Computed values

Cd2HgS2Te (space group Imm2) / TPSS (remark: doubtful: the gap is so narrow that the bands may be inverted) / harmonic average of the effective mass of holes over crystal directions 0.107 mₑ
NbW3Se8 (space group Imm2), Fe substituting for W (site 1 of 2), 1 in 6 / r2SCAN+rVV10 / substitution energy E_sub 1.3 eV